Mo(CH₃)Cl₃ on Mo(110) by rev-vdW-DF2 (remark: a bond is so stretched that an adsorbate may be little more than its pieces) → longest intra-adsorbate Mo-Cl bond length 2.42 Å